Computed values

rev-vdW-DF2 run on the reaction HCOOH* → HCO* + OH* on Ru(10-15) precovered with 1.8 acac per nm², 1.69 nm² cell, acac: acetylacetonate (remark: this method missed its lab check on clean surfaces' barriers) finished: ETS − EIS, with the adsorbed reactant as initial state = 0.44 eV, reverse reaction barrier with respect to separately adsorbed products = 1.35 eV
r2SCAN+rVV10//rev-vdW-DF2 run on cyclo[C(CH3)CH2CH2CHCH](ads) → MeCpH(ads) + H(ads) on rhodium(100), MeCpH: 1-methylcyclopentadiene (remark: the same calculation in rev-vdW-DF2 missed its lab check) finished: ETS − EIS, with the adsorbed reactant as initial state = 0.15 eV
RPBE//rev-vdW-DF2 run on the reaction Co(tmeda)Cl2* → Co(CH3N(CH2)CH2CH2N(CH3)CH3)Cl2* + H* on Co/Si-terminated CoSi(100) precovered with 2.6 N(CH3)2 per nm², 1.56 nm² cell, tmeda: tetramethylethylenediamine (remark: an adsorbed state may be short-lived; the barrier may be far too high, as the path may not begin at the reactant's lowest pose; the reactant is unbound in this method, so this means little) finished: ETS − EIS, with the adsorbed reactant as initial state = 1.69 eV
r2SCAN+rVV10//rev-vdW-DF2 run on reaction Cu(P(CH3)3)(acac)* → Cu(acac)* + P(CH3)3* on Al/Cu-terminated θ-CuAl2(101), acac: acetylacetonate (remark: the same calculation in rev-vdW-DF2 missed its lab check) finished: ETS − EIS, with the adsorbed reactant as initial state = 0.35 eV, energy of the activated complex relative to the reactant in the gas phase = -2.69 eV
rev-vdW-DF2 run on reaction Al(C2H5)2(acac)* → Al(C2H5)(acac)* + C2H5* on Al-terminated Ni2Al3(10-11), acac: acetylacetonate (remark: this method missed its lab check) finished: ETS − EIS, with the adsorbed reactant as initial state = 0.29 eV, energy of the activated complex relative to the reactant in the gas phase = -2.48 eV
optB88-vdW//rev-vdW-DF2 run on BH3(ads) → BH2(ads) + H(ads) on Mo(321) at a B precoverage of 16.2 nm⁻², 1.11 nm² surface supercell (remark: the same calculation in rev-vdW-DF2 missed its lab check on clean surfaces' barriers; the barrier may be too high, as the path starts above the reactants' lowest state; the surface itself rearranges; the layer rearranges into a higher form than its reference, and a lower one may exist; the search may have missed a lower arrangement of the layer) finished: ETS − EIS, with the adsorbed reactant as initial state = 0.68 eV, reverse reaction barrier with respect to separately adsorbed products = 0.62 eV, energy of the activated complex relative to the reactant in the gas phase = -1.91 eV, transition-state destabilisation relative to the clean surface, both energies referenced to the gas (positive = less stable) = 0.68 eV
rev-vdW-DF2 run on Ir(acac)(CO)2(a) → Ir(CH3C(O)CC(CH3)O)(CO)2(a) + H(a) over Ir(111) with 11.2 nm⁻² of preadsorbed Al, 1.61 nm² cell, acac: acetylacetonate (remark: this method missed its lab check on clean surfaces' barriers; the surface itself rearranges; a bond is so stretched that an adsorbate may be little more than its pieces; the layer rearranges into a higher form than its reference, and a lower one may exist; it may split as it lands; the barrier may be far too high, as the path may not begin at the reactant's lowest pose; the search may have missed a lower arrangement of the layer; the barrier may be too low, as DFT didn't follow the whole path) finished: ETS − EIS, with the adsorbed reactant as initial state = 1.25 eV
r2SCAN+rVV10//rev-vdW-DF2 run on CH3C(CH3)CH3(ads) → CH3C(CH2)CH3(ads) + H(ads) on Al-terminated NiAl(100) (remark: the same calculation in rev-vdW-DF2 missed its lab check) finished: ETS − EIS, with the adsorbed reactant as initial state = 1.10 eV
optB88-vdW//rev-vdW-DF2 run on the reaction AlI3* → AlI2* + I* on Al/Sc-terminated Al3Sc(111) precovered with 2.5 acac per nm², 2.03 nm² cell, acac: acetylacetonate (remark: the same calculation in rev-vdW-DF2 missed its lab check on clean surfaces' barriers; the layer rearranges into a higher form than its reference, and a lower one may exist; an adsorbed state may be short-lived) finished: ETS − EIS, with the adsorbed reactant as initial state = 0.02 eV
r2SCAN+rVV10//rev-vdW-DF2 run on reaction Hf(CH3)Cp2* → HfCp2* + CH3* on Hf/N-terminated HfN(100) (remark: the same calculation in rev-vdW-DF2 missed its lab check; the saddle has no imaginary mode on a rigid slab) finished: ETS − EIS, with the adsorbed reactant as initial state = 0.42 eV
rev-vdW-DF2 run on decomposition of adsorbed SiHCl3 to adsorbed SiHCl2 and adsorbed Cl on silicon-terminated NiSi2(111) with 15.6 preadsorbed silicon atoms per square nanometer, 1.15 nm² surface supercell (remark: this method missed its lab check on clean surfaces' barriers; the saddle is mainly another motion than the bond's breaking) finished: ETS − EIS, with the adsorbed reactant as initial state = 0.42 eV, energy of the activated complex relative to the reactant in the gas phase = 0.07 eV, transition-state destabilisation relative to the clean surface, both energies referenced to the gas (positive = less stable) = -0.03 eV
optB88-vdW//rev-vdW-DF2 run on bond scission step AlI3* → AlI2* + I* on the Al/Ir-terminated (110) facet of IrAl at an initial coverage of 9.8 F* per nm², 1.02 nm² surface supercell (remark: the same calculation in rev-vdW-DF2 missed its lab check on clean surfaces' barriers; the surface itself rearranges; the layer rearranges into a higher form than its reference, and a lower one may exist; an adsorbate has partly split; it may split as it lands; a ligand has nearly left the adsorbed molecule; the layer has a lower arrangement that the search missed; the barrier may be too high, as the path starts above the reactants' lowest state; the saddle has no imaginary mode on a rigid slab; the search may have missed a lower arrangement of the layer; may include a further rebuilding of the surface) finished: ETS − EIS, with the adsorbed reactant as initial state = 0.39 eV
rev-vdW-DF2 run on reaction Ru(acac)3* → Ru(CH3C(O)CC(CH3)O)(acac)2* + H* on Al-terminated RuAl(100) precovered with 11.2 H per nm², 1.61 nm² cell, acac: acetylacetonate (remark: this method missed its lab check on clean surfaces' barriers; the barrier may be far too high, as the path may not begin at the reactant's lowest pose) finished: ETS − EIS, with the adsorbed reactant as initial state = 2.36 eV
r2SCAN+rVV10//rev-vdW-DF2 run on decomposition of SiH2Cl2* to SiH2Cl* + Cl* over silicon-terminated TaSi2(10-12) with preadsorbed bromine (7.9 atoms/nm²), 1.53 nm² surface supercell (remark: the same calculation in rev-vdW-DF2 missed its lab check on clean surfaces' barriers; the surface itself rearranges; an adsorbed state may be short-lived; it may split as it lands; the layer has a lower arrangement that the search missed; the layer rearranges into a higher form than its reference, and a lower one may exist; may include a further rebuilding of the surface; only an estimate, as no saddle converged) finished: ETS − EIS, with the adsorbed reactant as initial state = 2.54 eV
rev-vdW-DF2 run on CH3NHC(a) → CH2NHC(a) + H(a) on CoSi2(110)-Co/Si (remark: this method missed its lab check) finished: ETS − EIS, with the adsorbed reactant as initial state = 1.25 eV
rev-vdW-DF2 run on the reaction Mo(CH3C(CH2)(CH3)N)((CH3)3CN)* → Mo((CH3)3CN)* + CH3C(CH2)(CH3)N* on Mo/Si-terminated tetragonal MoSi2(110) (remark: this method missed its lab check) finished: ETS − EIS, with the adsorbed reactant as initial state = 1.45 eV
r2SCAN+rVV10//rev-vdW-DF2 run on AlBr3* → AlBr2* + Br* over the clean Al-terminated D023-ZrAl3(110) surface (remark: the same calculation in rev-vdW-DF2 missed its lab check) finished: ETS − EIS, with the adsorbed reactant as initial state = 0.04 eV, energy of the activated complex relative to the reactant in the gas phase = -2.43 eV
rev-vdW-DF2 run on CH2CHCH(ads) → CHCHCH(ads) + H(ads) on NiSi(010) (Ni/Si termination, b < a < c) (remark: this method missed its lab check) finished: ETS − EIS, with the adsorbed reactant as initial state = 1.03 eV
rev-vdW-DF2 run on the reaction TiBr4* → TiBr3* + Br* on Al-terminated Al3Ti(110) precovered with 7.1 CH3 per nm², 1.4 nm² cell (remark: this method missed its lab check on clean surfaces' barriers; an adsorbed state may be short-lived; the layer has a lower arrangement that the search missed; the search may have missed a lower arrangement of the layer; the layer is metastable; getting through the layer probably has a higher barrier) finished: ETS − EIS, with the adsorbed reactant as initial state = 1.15 eV
RPBE//rev-vdW-DF2 run on AlH3(N(CH3)3)* → AlH3* + N(CH3)3* on the Pt(111) surface (remark: the path may rise further; it probably has a faster way to split; only an estimate, as no saddle converged; further bonds break past the saddle; the reactant is unbound in this method, so this means little) finished: ETS − EIS, with the adsorbed reactant as initial state = 0.38 eV
RPBE//rev-vdW-DF2 run on reaction Al(C2H5)3* → Al(C2H5)2* + C2H5* on Al-terminated γ-TiAl(110) precovered with 8.8 CH3 per nm², 1.37 nm² surface supercell (remark: the surface itself rearranges; the layer has a lower arrangement that the search missed; the search may have missed a lower arrangement of the layer; may include a further rebuilding of the surface; the layer is metastable; the reactant is unbound in this method, so this means little) finished: ETS − EIS, with the adsorbed reactant as initial state = 2.68 eV
RPBE//rev-vdW-DF2 run on reaction SiHCl3* → SiHCl2* + Cl* on Si-terminated PtSi(011) (axes b < a < c) precovered with 3.8 PF3 per nm², 1.58 nm² surface supercell (remark: the layer has a lower arrangement that the search missed; the barrier may be too high, as the path starts above the reactants' lowest state; the layer rearranges into a higher form than its reference, and a lower one may exist; the saddle is mainly another motion than the bond's breaking; the reactant is unbound in this method, so this means little) finished: ETS − EIS, with the adsorbed reactant as initial state = 1.12 eV
r2SCAN+rVV10//rev-vdW-DF2 run on reaction Al(N(CH3)2)(Me-amd)* → Al(Me-amd)* + N(CH3)2* on Al/Cu-terminated η2-CuAl(001) (axes b < c < a), Me-amd: N,N'-dimethylacetamidinate (remark: the same calculation in rev-vdW-DF2 missed its lab check; the barrier may be too low, as DFT didn't follow the whole path) finished: ETS − EIS, with the adsorbed reactant as initial state = 1.58 eV